Computed values

optB88-vdW run on tetragonal Ta3Mo5 (P4/mmm, #123) (remark: doubtful: it includes the strain energy of another functional's geometry) finished: formation energy = -0.19 eV/atom